Simulation summary

Task: estimate the MACE-MPA-0 (machine-learned potential) result for the (001) surface plane of rocksalt scandium monoantimonide (11.8-Å-thick slab).
Answer: surface energy 0.53 J/m2

Task: estimate the r²SCAN result for the (112̄0) surface plane of CuPt-ordered GaP₀.₅As₀.₅ (7.8-Å-thick slab).
Answer: electron affinity 4.00 eV

Task: estimate the r2SCAN+D3(BJ)-ATM result for a neutral La-site vacancy (V_La) (site 1 of 2) in La₂LuYO₆ (No. 6) (pure-element reservoirs, 30-atom supercell) (remark: doubtful: it includes the strain energy of another functional's geometry).
Answer: defect formation energy 12.83 eV

Task: estimate the PET-OMat-S (machine-learned potential) result for the (100) surface plane of TiMnSi₂ (No. 31) (7.5-Å-thick slab).
Answer: surface energy 1.69 J/m2

Q: What does PBEsol give for a neutral Mg-site vacancy (V_Mg) (site 2 of 6) in MgAg (No. 156) (48-atom host supercell, Mg-rich regime) (remark: doubtful)?
A: The defect formation energy is 0.92 eV.

Task: estimate the PBE result for W₃GeSi₅ (No. 42).
Answer: formation energy -0.25 eV per atom

Q: What does LDA give for the (0001) surface plane of Ti₃AgS₃ (No. 194) (8.9-Å-thick slab)?
A: The mean density of states in a window of roughly ±0.2 eV centred on EF is 0.820 states/eV per atom.

Q: What does vdW-DF-cx give for Ba₂SrCdFe₂O₆ (No. 12)?
A: The net spin moment is 0.55 μB/atom.